First-principles data

formula; case; theory; remark; O 1s chemical shift in binding energy, referenced to the average of all O sites in the defect-free film [eV]
amorphous InGaZnO₄ quenched at 270 K/ps; "O atom (neighbours Ga at 1.81 Å (which has 4 O), Ga at 1.82 Å (4 O), Zn at 2.00 Å (4 O); 2.37 Å from the defect) at an O vacancy (charge +2; the missing O was bonded to 1 In, 1 Ga and 1 Zn; nearest metals Zn at 2.0 Å, In at 2.3 Å, Ga at 2.5 Å, Zn at 3.1 Å and In at 3.3 Å)"; r2SCAN ΔSCF; "not checked against measurements; a learned potential made the glass; without the cell's charged background, about 0.2 eV higher per unit of positive charge"; 1.03